First-principles data

| Crystal | Symmetry | System | Theory | Remark | Result |
|---|---|---|---|---|---|
| Al2Pt | Fm-3m | vanadium atom occupying a Pt lattice site | DFT-r2SCAN | not checked against measurements | solution energy of V relative to bulk V and bulk Pt 4.51 eV |
| Al2Au | Fm-3m | Si atom occupying an Al lattice site (SiAl), rich limits from the elemental reference phases or the onset of spontaneous vacancy formation, neglecting secondary compound phases | PBEsol on r2SCAN geometries | not checked against measurements | Si impurity formation energy in the Au-rich limit, referenced to bulk Si 0.07 eV; Si impurity formation energy in the Al-rich limit, referenced to bulk Si 0.75 eV |
| interstitial Sn in a-C:H (36 at.% H) | - | charge state 0, averaged over the lowest-energy site in each cell | DD-PBE0 on r2SCAN geometries | not checked against measurements; the glass is a bond-switching model | solution energy relative to an isolated Sn atom -1.47 eV |
| RhSi | Pnma | Os on Rh's site | PBEsol on r2SCAN geometries | not checked against measurements | solution energy of Os relative to bulk Os and bulk Rh 1.06 eV |
| TaN | P-62m | Pd atom occupying a Ta lattice site (PdTa), lowest-energy inequivalent site, rich limits bounded by the elemental phases or spontaneous vacancy formation, competing compounds not considered | optB86b-vdW on r2SCAN geometries | not checked against measurements; may not be converged with the cell's size | Pd impurity formation energy in the Ta-rich limit, referenced to bulk Pd 3.65 eV; Pd impurity formation energy in the N-rich limit, referenced to bulk Pd 0.96 eV |
| HfN | Fm-3m | C trapped at a vacancy of N, C next to 6 Hf, including the vacancy's formation, C taken from diamond, removed N referred to the pure element | r2SCAN+rVV10 on rescaled r2SCAN geometries | not checked against measurements | heat of solution without zero-point correction 1.19 eV |
| Sn atom inserted into amorphous SiBCN containing 8% H | - | charge state 0, averaged over the lowest-energy site in each cell | r2SCAN+rVV10 on r2SCAN geometries | not checked against measurements; the glass is a bond-switching model; the guest binds to a flaw of the glass in some cells; the glass settled further in some cells | heat of solution relative to bulk Sn -0.18 eV; solution energy relative to an isolated Sn atom -3.56 eV |
| MoSi2 | I4/mmm | La atom occupying a Si lattice site (LaSi), rich limits from the elemental reference phases or the onset of spontaneous vacancy formation, neglecting secondary compound phases | DFT-r2SCAN | not checked against measurements; may not be converged with the cell's size | La impurity formation energy in the Mo-rich limit, referenced to bulk La 4.18 eV; La impurity formation energy in the Si-rich limit, referenced to bulk La 4.89 eV |